First-principles data

We ran r2SCAN on an In atom (bonded to 5 O; 3.11 Å from the defect) at interstitial H (charge +1; as a hydroxyl; nearest metals Zn at 2.5 Å, In at 2.8 Å, In at 2.8 Å, Ga at 3.0 Å and In at 3.1 Å) in InGaZnO4 (amorphous, quench rate = 270 K/ps) (remark: not checked against measurements; a learned potential made the glass; without the cell's charged background, about 0.2 eV higher per unit of positive charge; with the core hole its sign may differ) and found that its initial-state In 1s binding-energy shift (relative to its element's mean in the defect-free film) is -0.07 eV and its initial-state In 1s binding-energy shift (relative to the same atom without the defect) is 0.04 eV.